First-principles data

amorphous InGaZnO4 of low density (5.53 g/cm³), O atom (bonded to 2 In and 2 Zn; 2.72 Å from the defect) at interstitial H (charge -1; as H on metal; nearest metals Zn at 1.6 Å, Zn at 1.7 Å, Zn at 2.9 Å, Zn at 3.1 Å and In at 3.3 Å) by HSE06 on r2SCAN geometries (remark: such values missed their lab check; a learned potential made the glass; usually not the lowest form at this charge) → NQCC C_Q for ¹⁷O -2.62 MHz